Relaxed structures from a DFT study of interstitial B at the Si core of the Frank partial of vacancy type in SiC (P63mc)

They can include metastable forms and reference structures, such as a clean host or a free molecule. Learned potentials proposed many of the starting structures, and made any amorphous part.

The defect in the perfect supercell (BC384Si384, charge +1), relaxed in r2SCAN:
769
Lattice="15.992 -20.1532 0 15.992 20.1532 0 0 0 12.3107" pbc="T T T"
C 15.993 -18.288 0.011
C 17.771 -15.743 0.002
Si 15.993 -15.117 0.003
C 10.661 -13.228 0.001
C 15.993 -13.232 0.002
Si 14.215 -12.598 0.002
Si 19.55 -12.593 0
C 8.885 -10.701 0.001
C 14.216 -10.705 0.001
C 19.546 -10.701 0.001
Si 10.662 -10.078 0.001
Si 15.992 -10.079 0.001
Si 21.323 -10.076 0.001
C 10.662 -8.19 0.001
C 15.992 -8.192 0.001
C 21.321 -8.189 0.001
Si 7.109 -7.557 0.002
Si 12.44 -7.56 0.001
Si 17.768 -7.559 0.001
Si 23.096 -7.558 0.001
C 7.109 -5.661 0.002
C 12.441 -5.665 0.001
C 17.768 -5.665 0.002
C 23.095 -5.664 0.001
Si 5.334 -5.038 0.001
Si 10.666 -5.041 0.001
Si 15.992 -5.041 0.001
Si 21.318 -5.04 0.001
Si 26.643 -5.044 0
C 10.668 -3.152 0.001
C 15.993 -3.153 0.001
C 21.317 -3.152 0.001
C 26.64 -3.154 -0.001
C 5.336 -3.147 0.004
Si 3.567 -2.51 0
Si 8.897 -2.519 0
Si 14.219 -2.521 0.001
Si 19.541 -2.52 0.001
Si 24.861 -2.522 0
C 14.22 -0.626 0.001
C 19.541 -0.626 0.002
C 24.857 -0.627 0
Si 10.681 0.001 0
Si 15.995 -0.001 0.002
Si 21.315 -0.001 0.001
C 10.675 1.889 0
C 15.996 1.887 0.001
C 21.32 1.888 0.001
C 26.644 1.886 0
Si 12.451 2.52 0.001
Si 17.771 2.519 0.002
Si 23.094 2.52 0.001
C 7.125 4.424 -0.001
C 12.446 4.414 0.001
C 17.772 4.414 0.001
C 23.099 4.414 0.001
C 28.428 4.411 0.001
Si 10.672 5.04 0
Si 15.996 5.037 0.001
Si 21.322 5.039 0.001
Si 26.649 5.038 0.001
C 10.665 6.927 0.001
C 15.994 6.926 0.001
C 21.323 6.928 0.001
Si 8.89 7.56 0
Si 14.218 7.555 0.001
Si 19.547 7.557 0.001
Si 24.876 7.558 0.001
C 14.215 9.45 0.001
C 8.885 9.453 0.001
C 19.546 9.453 0.001
Si 10.661 10.074 0.001
Si 15.992 10.07 0.001
Si 21.323 10.077 0.002
C 10.657 11.962 0.001
C 15.989 11.961 -0.001
C 21.322 11.969 0.002
Si 12.433 12.588 0.001
Si 17.767 12.589 0.001
C 12.43 14.485 0
C 17.762 14.489 0
Si 15.088 -17.64 1.54
C 15.103 -15.75 1.54
Si 13.323 -15.118 1.54
Si 18.669 -15.111 1.54
C 13.328 -13.231 1.54
C 18.662 -13.227 1.54
Si 11.549 -12.597 1.54
Si 16.883 -12.597 1.54
C 11.551 -10.703 1.54
C 16.881 -10.704 1.54
C 22.212 -10.697 1.54
Si 7.997 -10.077 1.54
Si 13.327 -10.079 1.54
Si 18.658 -10.077 1.54
C 7.997 -8.188 1.54
C 13.327 -8.191 1.54
C 18.656 -8.19 1.54
C 23.986 -8.189 1.54
Si 9.775 -7.559 1.54
Si 15.104 -7.56 1.54
Si 20.432 -7.558 1.54
Si 25.761 -7.56 1.54
C 9.776 -5.664 1.54
C 15.104 -5.666 1.54
C 20.431 -5.664 1.54
C 25.759 -5.665 1.54
Si 8.001 -5.04 1.54
Si 13.329 -5.041 1.54
Si 18.655 -5.041 1.54
Si 23.981 -5.041 1.54
C 13.331 -3.153 1.54
C 18.655 -3.152 1.54
C 23.979 -3.152 1.54
C 29.303 -3.153 1.54
C 2.627 -3.109 1.54
C 8.006 -3.15 1.54
Si 6.235 -2.518 1.54
Si 11.557 -2.52 1.54
Si 16.88 -2.521 1.54
Si 22.202 -2.521 1.54
Si 27.519 -2.524 1.54
C 6.257 -0.617 1.54
C 11.561 -0.625 1.54
C 16.881 -0.626 1.54
C 22.201 -0.626 1.54
C 27.503 -0.63 1.54
B 1.456 -0.437 1.54
Si 8.034 0.006 1.54
Si 13.336 -0.001 1.54
Si 18.655 -0.001 1.54
Si 23.973 -0.001 1.54
Si 29.261 -0.006 1.54
Si 3.147 0.181 1.54
C 8.019 1.895 1.54
C 13.335 1.888 1.54
C 18.658 1.888 1.54
C 23.982 1.887 1.54
C 29.306 1.881 1.54
C 2.761 1.994 1.54
Si 9.795 2.524 1.54
Si 15.11 2.519 1.54
Si 20.433 2.52 1.54
Si 25.756 2.519 1.54
Si 4.526 2.599 1.54
C 9.785 4.417 1.54
C 15.109 4.414 1.54
C 20.435 4.414 1.54
C 25.763 4.413 1.54
C 4.478 4.462 1.54
Si 8.012 5.047 1.54
Si 13.334 5.037 1.54
Si 18.659 5.038 1.54
Si 23.985 5.038 1.54
C 8.002 6.932 1.54
C 13.33 6.926 1.54
C 18.659 6.927 1.54
C 23.988 6.927 1.54
Si 6.226 7.566 1.54
Si 11.553 7.556 1.54
Si 16.882 7.556 1.54
Si 22.211 7.558 1.54
C 11.549 9.45 1.54
C 16.881 9.451 1.54
C 22.211 9.454 1.54
Si 7.997 10.078 1.54
Si 13.325 10.07 1.54
Si 18.658 10.073 1.54
C 13.321 11.958 1.54
C 18.656 11.965 1.54
Si 15.096 12.58 1.54
Si 20.431 12.598 1.54
C 15.092 14.474 1.54
C 20.427 14.503 1.54
Si 13.315 15.104 1.54
Si 18.647 15.114 1.54
Si 16.764 17.455 1.54
C 16.191 19.244 1.54
C 15.993 -18.288 3.069
Si 17.788 -17.632 3.083
C 17.771 -15.743 3.078
Si 15.993 -15.117 3.078
C 10.661 -13.228 3.079
C 15.993 -13.232 3.078
C 21.331 -13.214 3.084
Si 14.215 -12.598 3.079
Si 19.55 -12.593 3.08
C 8.885 -10.701 3.079
C 14.216 -10.705 3.079
C 19.546 -10.701 3.079
Si 10.662 -10.078 3.079
Si 15.992 -10.079 3.079
Si 21.323 -10.076 3.08
C 10.662 -8.19 3.079
C 15.992 -8.192 3.079
C 21.321 -8.189 3.079
Si 7.109 -7.557 3.079
Si 12.44 -7.56 3.079
Si 17.768 -7.559 3.079
Si 23.096 -7.558 3.079
C 7.109 -5.661 3.078
C 12.441 -5.665 3.079
C 17.768 -5.665 3.079
C 23.095 -5.664 3.079
Si 5.334 -5.038 3.079
Si 10.666 -5.041 3.079
Si 15.992 -5.041 3.079
Si 21.318 -5.04 3.079
Si 26.643 -5.044 3.08
C 10.668 -3.152 3.079
C 15.993 -3.153 3.079
C 21.317 -3.152 3.079
C 26.64 -3.154 3.081
C 5.336 -3.147 3.076
Si 3.567 -2.51 3.081
Si 8.897 -2.519 3.08
Si 14.219 -2.521 3.079
Si 19.541 -2.52 3.079
Si 24.861 -2.522 3.08
C 3.677 -0.611 3.135
C 8.905 -0.623 3.083
C 14.22 -0.626 3.079
C 19.541 -0.626 3.079
C 24.857 -0.627 3.081
C 30.087 -0.632 3.133
Si 5.434 0.013 3.117
Si 10.681 0.001 3.08
Si 15.995 -0.001 3.079
Si 21.315 -0.001 3.079
Si 26.625 -0.003 3.084
C 5.369 1.904 3.083
C 10.675 1.889 3.08
C 15.996 1.887 3.079
C 21.32 1.888 3.079
C 26.644 1.886 3.081
Si 7.144 2.533 3.084
Si 12.451 2.52 3.08
Si 17.771 2.519 3.079
Si 23.094 2.52 3.079
Si 28.417 2.518 3.082
C 7.125 4.424 3.081
C 12.446 4.414 3.079
C 17.772 4.414 3.079
C 23.099 4.414 3.079
C 28.428 4.41 3.079
Si 10.672 5.04 3.08
Si 15.996 5.037 3.079
Si 21.322 5.039 3.079
Si 26.649 5.038 3.079
Si 5.353 5.061 3.087
C 10.665 6.927 3.079
C 15.994 6.926 3.079
C 21.323 6.928 3.079
Si 8.89 7.56 3.08
Si 14.218 7.555 3.079
Si 19.547 7.557 3.079
Si 24.876 7.558 3.079
C 14.215 9.45 3.079
C 8.885 9.453 3.079
C 19.546 9.453 3.079
Si 10.661 10.074 3.079
Si 15.992 10.07 3.08
Si 21.323 10.077 3.078
C 10.657 11.962 3.079
C 15.989 11.961 3.081
C 21.322 11.969 3.078
Si 12.433 12.588 3.079
Si 17.767 12.589 3.079
C 12.43 14.485 3.08
C 17.762 14.489 3.08
Si 15.969 15.066 3.099
C 15.95 16.943 3.118
Si 14.173 17.616 3.096
Si 31.822 0.002 3.188
Si 15.095 -17.633 4.624
C 15.104 -15.745 4.616
Si 13.323 -15.117 4.618
Si 18.663 -15.114 4.618
C 13.328 -13.23 4.618
C 18.66 -13.229 4.617
Si 11.549 -12.596 4.618
Si 16.882 -12.598 4.618
C 11.55 -10.703 4.618
C 16.881 -10.705 4.618
C 22.213 -10.697 4.62
Si 7.996 -10.077 4.618
Si 13.327 -10.079 4.618
Si 18.657 -10.078 4.618
C 7.996 -8.188 4.617
C 13.327 -8.191 4.618
C 18.656 -8.191 4.618
C 23.985 -8.189 4.618
Si 9.775 -7.559 4.618
Si 15.104 -7.56 4.618
Si 20.432 -7.558 4.618
Si 25.76 -7.56 4.618
C 9.776 -5.664 4.618
C 15.105 -5.666 4.618
C 20.431 -5.665 4.618
C 25.758 -5.666 4.618
Si 8.001 -5.041 4.618
Si 13.329 -5.041 4.618
Si 18.655 -5.041 4.618
Si 23.98 -5.041 4.618
C 8.004 -3.152 4.618
C 13.331 -3.153 4.618
C 18.655 -3.152 4.618
C 23.978 -3.152 4.619
C 29.293 -3.163 4.63
C 2.665 -3.142 4.613
Si 6.234 -2.52 4.621
Si 11.557 -2.521 4.618
Si 16.88 -2.521 4.618
Si 22.201 -2.521 4.618
Si 27.516 -2.526 4.626
C 0.883 -0.638 4.599
C 6.272 -0.624 4.645
C 11.561 -0.625 4.619
C 16.881 -0.626 4.617
C 22.2 -0.626 4.619
C 27.493 -0.629 4.636
Si 2.68 0.008 4.617
Si 8.037 0.003 4.631
Si 13.337 -0.001 4.618
Si 18.655 -0.001 4.617
Si 23.972 -0.001 4.62
C 2.676 1.888 4.616
C 8.018 1.891 4.623
C 13.335 1.887 4.619
C 18.658 1.888 4.618
C 23.981 1.888 4.619
C 29.307 1.889 4.624
Si 4.461 2.527 4.619
Si 9.793 2.523 4.621
Si 15.111 2.519 4.618
Si 20.432 2.52 4.618
Si 25.755 2.52 4.62
C 4.45 4.418 4.615
C 9.784 4.416 4.619
C 15.109 4.414 4.618
C 20.435 4.415 4.618
C 25.763 4.414 4.618
Si 8.01 5.044 4.622
Si 13.334 5.037 4.618
Si 18.659 5.038 4.618
Si 23.985 5.039 4.618
C 8.002 6.93 4.62
C 13.33 6.926 4.618
C 18.659 6.927 4.618
C 23.988 6.927 4.618
Si 6.226 7.565 4.622
Si 11.553 7.556 4.618
Si 16.883 7.555 4.618
Si 22.211 7.559 4.618
C 11.549 9.449 4.618
C 16.881 9.451 4.618
C 22.211 9.454 4.617
Si 7.997 10.077 4.619
Si 13.325 10.069 4.618
Si 18.658 10.074 4.618
C 13.32 11.957 4.619
C 18.657 11.965 4.618
Si 15.095 12.578 4.624
Si 20.434 12.596 4.618
C 15.086 14.468 4.632
C 20.433 14.494 4.617
Si 13.31 15.1 4.625
Si 18.657 15.113 4.617
Si 16.872 17.612 4.621
Si 29.247 0.003 4.658
C 15.994 -18.272 6.155
Si 17.773 -17.634 6.158
C 17.772 -15.743 6.156
Si 15.994 -15.117 6.157
C 10.661 -13.226 6.157
C 15.993 -13.231 6.156
C 21.327 -13.226 6.157
Si 14.215 -12.597 6.156
Si 19.549 -12.596 6.157
C 8.884 -10.7 6.157
C 14.216 -10.704 6.156
C 19.546 -10.703 6.157
Si 10.662 -10.078 6.157
Si 15.992 -10.079 6.157
Si 21.322 -10.076 6.157
C 10.662 -8.19 6.157
C 15.992 -8.192 6.157
C 21.32 -8.189 6.157
Si 7.109 -7.557 6.156
Si 12.44 -7.56 6.157
Si 17.768 -7.559 6.157
Si 23.095 -7.559 6.157
C 7.108 -5.661 6.156
C 12.44 -5.665 6.157
C 17.768 -5.665 6.157
C 23.093 -5.665 6.156
Si 5.333 -5.039 6.157
Si 10.665 -5.041 6.157
Si 15.992 -5.041 6.157
Si 21.317 -5.041 6.156
Si 26.641 -5.045 6.159
C 10.668 -3.152 6.157
C 15.993 -3.153 6.157
C 21.316 -3.152 6.156
C 26.636 -3.156 6.161
C 5.333 -3.147 6.156
Si 3.557 -2.519 6.158
Si 8.896 -2.52 6.158
Si 14.219 -2.521 6.157
Si 19.54 -2.52 6.156
Si 24.859 -2.522 6.16
C 3.557 -0.623 6.155
C 8.909 -0.625 6.165
C 14.222 -0.626 6.156
C 19.54 -0.626 6.156
C 24.853 -0.626 6.162
C 30.195 -0.629 6.16
Si 5.345 0.002 6.16
Si 10.682 -0.001 6.161
Si 15.996 -0.001 6.156
Si 21.313 -0.001 6.156
Si 26.621 -0.001 6.167
Si 31.975 -0.007 6.163
C 5.341 1.889 6.157
C 10.675 1.888 6.159
C 15.997 1.887 6.157
C 21.319 1.888 6.156
C 26.644 1.888 6.159
Si 7.122 2.522 6.158
Si 12.451 2.52 6.158
Si 17.772 2.519 6.157
Si 23.093 2.521 6.157
Si 28.418 2.525 6.162
C 7.115 4.415 6.156
C 12.446 4.414 6.157
C 17.772 4.414 6.157
C 23.098 4.415 6.156
C 28.427 4.415 6.158
Si 5.339 5.041 6.158
Si 10.671 5.039 6.158
Si 15.996 5.037 6.157
Si 21.322 5.039 6.156
Si 26.649 5.04 6.157
C 10.666 6.926 6.158
C 15.995 6.925 6.157
C 21.323 6.928 6.156
Si 8.89 7.559 6.158
Si 14.218 7.555 6.157
Si 19.547 7.557 6.157
Si 24.875 7.559 6.157
C 14.216 9.449 6.157
C 8.885 9.452 6.157
C 19.546 9.453 6.157
Si 10.661 10.073 6.157
Si 15.993 10.07 6.158
Si 21.323 10.077 6.156
C 10.656 11.961 6.157
C 15.992 11.959 6.159
C 21.322 11.967 6.156
Si 12.431 12.588 6.158
Si 17.767 12.593 6.156
C 12.426 14.482 6.16
C 17.765 14.492 6.155
Si 15.983 15.104 6.16
C 15.982 16.997 6.159
Si 14.199 17.626 6.159
Si 15.099 -17.636 7.695
C 15.104 -15.744 7.695
Si 13.325 -15.114 7.695
Si 18.662 -15.115 7.695
C 13.328 -13.228 7.695
C 18.66 -13.23 7.695
Si 11.549 -12.596 7.695
Si 16.882 -12.598 7.695
C 11.55 -10.702 7.695
C 16.881 -10.705 7.695
C 22.211 -10.701 7.695
Si 7.996 -10.077 7.695
Si 13.327 -10.079 7.695
Si 18.657 -10.079 7.695
C 7.996 -8.187 7.695
C 13.327 -8.191 7.695
C 18.656 -8.191 7.695
C 23.983 -8.19 7.695
Si 9.774 -7.559 7.695
Si 15.104 -7.56 7.695
Si 20.431 -7.558 7.695
Si 25.759 -7.562 7.695
C 9.775 -5.663 7.695
C 15.105 -5.666 7.695
C 20.431 -5.665 7.695
C 25.754 -5.668 7.695
Si 7.999 -5.04 7.695
Si 13.33 -5.042 7.695
Si 18.655 -5.04 7.695
Si 23.978 -5.042 7.695
C 13.332 -3.153 7.695
C 18.655 -3.152 7.695
C 23.974 -3.154 7.695
C 29.306 -3.157 7.695
C 2.664 -3.15 7.695
C 8.001 -3.149 7.695
Si 6.226 -2.519 7.695
Si 11.559 -2.521 7.695
Si 16.88 -2.521 7.695
Si 22.199 -2.521 7.695
Si 27.525 -2.524 7.695
C 0.888 -0.631 7.695
C 6.228 -0.623 7.695
C 11.567 -0.626 7.695
C 16.881 -0.626 7.695
C 22.195 -0.626 7.695
C 27.527 -0.627 7.695
Si 2.67 -0.001 7.695
Si 8.012 0 7.695
Si 13.34 -0.002 7.695
Si 18.655 -0.001 7.695
Si 23.965 0 7.695
Si 29.303 -0.003 7.695
C 2.67 1.886 7.695
C 8.007 1.888 7.695
C 13.337 1.887 7.695
C 18.658 1.888 7.695
C 23.979 1.889 7.695
C 29.314 1.886 7.695
Si 4.451 2.521 7.695
Si 9.786 2.52 7.695
Si 15.111 2.519 7.695
Si 20.432 2.52 7.695
Si 25.753 2.523 7.695
C 4.447 4.413 7.695
C 9.78 4.414 7.695
C 15.109 4.413 7.695
C 20.435 4.415 7.695
C 25.761 4.416 7.695
Si 8.005 5.04 7.695
Si 13.334 5.037 7.695
Si 18.659 5.037 7.695
Si 23.984 5.04 7.695
C 8 6.927 7.695
C 13.33 6.925 7.695
C 18.659 6.926 7.695
C 23.987 6.928 7.695
Si 6.223 7.559 7.695
Si 11.554 7.557 7.695
Si 16.883 7.555 7.695
Si 22.211 7.559 7.695
C 16.882 9.449 7.695
C 11.55 9.45 7.695
C 22.211 9.454 7.695
Si 7.995 10.076 7.695
Si 13.327 10.071 7.695
Si 18.658 10.075 7.695
C 13.324 11.96 7.695
C 18.657 11.966 7.695
Si 15.1 12.588 7.695
Si 20.434 12.596 7.695
C 15.096 14.485 7.695
C 20.433 14.493 7.695
Si 13.316 15.106 7.695
Si 18.656 15.112 7.695
Si 16.876 17.625 7.695
C 15.994 -18.272 9.236
Si 17.773 -17.634 9.233
C 17.772 -15.743 9.235
Si 15.994 -15.117 9.234
C 10.661 -13.226 9.234
C 15.993 -13.231 9.235
C 21.327 -13.226 9.234
Si 14.215 -12.597 9.235
Si 19.549 -12.596 9.234
C 8.884 -10.7 9.234
C 14.216 -10.704 9.235
C 19.546 -10.703 9.234
Si 10.662 -10.078 9.234
Si 15.992 -10.079 9.234
Si 21.322 -10.076 9.233
C 10.662 -8.19 9.234
C 15.992 -8.192 9.234
C 21.32 -8.189 9.234
Si 7.109 -7.557 9.234
Si 12.44 -7.56 9.234
Si 17.768 -7.559 9.234
Si 23.095 -7.559 9.234
C 7.108 -5.661 9.235
C 12.44 -5.665 9.234
C 17.768 -5.665 9.234
C 23.093 -5.665 9.235
Si 5.333 -5.039 9.234
Si 10.665 -5.041 9.234
Si 15.992 -5.041 9.234
Si 21.317 -5.041 9.235
Si 26.641 -5.045 9.232
C 10.668 -3.152 9.234
C 15.993 -3.153 9.234
C 21.316 -3.152 9.235
C 26.636 -3.156 9.229
C 5.333 -3.147 9.235
Si 3.557 -2.519 9.233
Si 8.896 -2.52 9.233
Si 14.219 -2.521 9.234
Si 19.54 -2.52 9.235
Si 24.859 -2.522 9.232
C 3.557 -0.623 9.236
C 8.909 -0.625 9.226
C 14.222 -0.626 9.235
C 19.54 -0.626 9.235
C 24.853 -0.626 9.228
C 30.194 -0.629 9.231
Si 5.346 0.002 9.23
Si 10.682 -0.001 9.23
Si 15.996 -0.001 9.235
Si 21.313 -0.001 9.235
Si 26.621 -0.001 9.223
Si 31.975 -0.007 9.227
C 5.341 1.889 9.234
C 10.675 1.888 9.232
C 15.997 1.887 9.235
C 21.319 1.888 9.235
C 26.644 1.889 9.232
Si 7.122 2.522 9.233
Si 12.451 2.52 9.233
Si 17.772 2.519 9.235
Si 23.093 2.521 9.234
Si 28.418 2.525 9.229
C 7.115 4.415 9.234
C 12.446 4.414 9.234
C 17.772 4.414 9.234
C 23.098 4.415 9.235
C 28.427 4.415 9.233
Si 5.339 5.041 9.233
Si 10.671 5.039 9.233
Si 15.996 5.037 9.234
Si 21.322 5.039 9.235
Si 26.649 5.04 9.234
C 10.666 6.926 9.233
C 15.995 6.925 9.234
C 21.323 6.928 9.234
Si 8.89 7.559 9.233
Si 14.218 7.555 9.234
Si 19.547 7.557 9.234
Si 24.875 7.559 9.234
C 14.216 9.449 9.234
C 8.885 9.452 9.234
C 19.546 9.453 9.234
Si 10.661 10.073 9.234
Si 15.993 10.07 9.233
Si 21.323 10.077 9.234
C 10.656 11.961 9.234
C 15.992 11.959 9.232
C 21.322 11.967 9.235
Si 12.431 12.588 9.232
Si 17.767 12.593 9.235
C 12.426 14.482 9.23
C 17.765 14.492 9.235
Si 15.983 15.104 9.231
C 15.982 16.997 9.232
Si 14.199 17.626 9.231
C 6.272 -0.624 10.746
Si 29.247 0.003 10.733
Si 15.095 -17.634 10.766
C 15.104 -15.745 10.775
Si 13.323 -15.117 10.773
Si 18.663 -15.114 10.773
C 13.328 -13.23 10.773
C 18.66 -13.229 10.774
Si 11.549 -12.596 10.773
Si 16.882 -12.598 10.773
C 11.55 -10.703 10.773
C 16.881 -10.705 10.773
C 22.213 -10.697 10.771
Si 7.996 -10.077 10.773
Si 13.327 -10.079 10.773
Si 18.657 -10.078 10.773
C 7.996 -8.188 10.773
C 13.327 -8.191 10.773
C 18.656 -8.191 10.773
C 23.985 -8.189 10.773
Si 9.775 -7.559 10.773
Si 15.104 -7.56 10.773
Si 20.432 -7.558 10.773
Si 25.76 -7.56 10.773
C 9.776 -5.664 10.773
C 15.105 -5.666 10.773
C 20.431 -5.665 10.773
C 25.758 -5.666 10.773
Si 8.001 -5.041 10.773
Si 13.329 -5.041 10.773
Si 18.655 -5.041 10.773
Si 23.98 -5.041 10.773
C 8.004 -3.152 10.773
C 13.331 -3.153 10.773
C 18.655 -3.152 10.774
C 23.978 -3.152 10.772
C 29.293 -3.163 10.761
C 2.665 -3.142 10.777
Si 6.234 -2.52 10.77
Si 11.557 -2.521 10.773
Si 16.88 -2.521 10.773
Si 22.201 -2.521 10.773
Si 27.516 -2.526 10.765
C 0.883 -0.638 10.792
C 11.561 -0.625 10.771
C 16.881 -0.626 10.774
C 22.2 -0.626 10.773
C 27.493 -0.629 10.755
Si 2.68 0.008 10.774
Si 8.037 0.003 10.76
Si 13.337 -0.001 10.773
Si 18.655 -0.001 10.774
Si 23.972 -0.001 10.771
C 2.676 1.888 10.774
C 8.018 1.891 10.768
C 13.335 1.887 10.773
C 18.658 1.888 10.774
C 23.981 1.888 10.772
C 29.307 1.889 10.767
Si 4.462 2.527 10.772
Si 9.793 2.523 10.77
Si 15.111 2.519 10.773
Si 20.432 2.52 10.773
Si 25.755 2.52 10.771
C 4.45 4.418 10.776
C 9.784 4.416 10.772
C 15.109 4.414 10.773
C 20.435 4.415 10.773
C 25.763 4.414 10.773
Si 8.01 5.044 10.77
Si 13.334 5.037 10.773
Si 18.659 5.038 10.773
Si 23.985 5.039 10.773
C 8.002 6.93 10.771
C 13.33 6.926 10.773
C 18.659 6.927 10.773
C 23.988 6.927 10.773
Si 6.226 7.565 10.769
Si 11.553 7.556 10.773
Si 16.883 7.555 10.773
Si 22.211 7.559 10.773
C 11.549 9.449 10.773
C 16.881 9.451 10.773
C 22.211 9.454 10.774
Si 7.997 10.077 10.772
Si 13.325 10.069 10.773
Si 18.658 10.074 10.773
C 13.32 11.957 10.772
C 18.657 11.965 10.773
Si 15.095 12.578 10.766
Si 20.434 12.596 10.773
C 15.086 14.467 10.758
C 20.433 14.494 10.774
Si 13.31 15.1 10.766
Si 18.657 15.113 10.774
Si 16.872 17.611 10.77
Si 31.822 0.002 12.202
Si 17.788 -17.632 12.308
C 21.331 -13.214 12.307
C 3.677 -0.611 12.256
C 8.905 -0.623 12.308
C 30.087 -0.632 12.258
Si 5.434 0.013 12.274
Si 26.625 -0.003 12.306
C 5.369 1.904 12.308
Si 7.144 2.533 12.306
Si 28.417 2.518 12.309
Si 5.353 5.061 12.304
Si 15.969 15.066 12.292
C 15.95 16.943 12.272
Si 14.173 17.616 12.294
